## InAlSe$_{3}$ [No. 160]
DFT (r2SCAN) results
remark: doubtful: it includes the strain energy of another functional's geometry
formation energy per atom: -0.82 eV/atom

## K2AlInSb2 [Cm], 3 + 3 superlattice
DFT (PBEsol) results
formation energy per atom: -0.31 eV/atom